Calculated properties

Formula	Space group	System	Theory	Remark	Result
the gas-phase dissociation InMe2(iPr-amd)⁻ (rearranged) → InMe(iPr-amd)⁻ + CH3	-	iPr-amd: N,N'-diisopropylacetamidinato	ωB97M-V//ωB97X-D3(BJ)	not checked against measurements; the ion is at best metastable	reaction energy for dissociation at 0 K 1.42 eV
(2×1)-reconstructed Si(100) surface with one Si–NH₂ and one Si–H per dimer, all Si–NH₂ on the same side of the row	-	C atom (bonded to 3 H and Al; one of 2 alike) of intact adsorbed AlMe2(OiPr), adsorption density 0.85 nm⁻²	PBEsol ΔSCF on r²SCAN+rVV10 geometries	its lab check passed, but had no case like this	E_B(C 1s) (adsorbate-free surface E_vac = 0, calibrated to one experimental line) 287.43 eV
the reactant complex of the gas-phase protolysis Co(acac)2 + H2O2 → Co(acac)(OOH) + Hacac	-	quartet; Hacac: acetylacetone (enol), acac: acetylacetonate	r²SCAN-D4//ωB97X-D3(BJ)	not checked against measurements	relative enthalpy at 298 K (vs. separated reactants) -41.7 kJ mol⁻¹
θ-TaN	P-6m2	V migration by the vacancy mechanism, path: the lowest for long-range travel within one plane, on Ta's site, paired with a vacancy of Ta	DFT-PBEsol	not checked against measurements	lowest principal value of the elastic dipole difference, saddle point minus orientation-averaged ground state (positive = expansive) -1.3 eV; middle principal value of the elastic dipole difference between the transition state and the orientational average of the ground state, positive for expansion 3.5 eV; ΔP_max, largest principal elastic dipole of the transition state after subtracting the orientation-averaged ground-state dipole (positive for dilatation of the crystal) 17.5 eV